When a Taᵢ center in Ge (germanium) is calculated with DFT-r2SCAN (remark: this charge state isn't settled), the nearest-neighbour Ta–Ge distance, charge state +2 is 2.49 angstrom.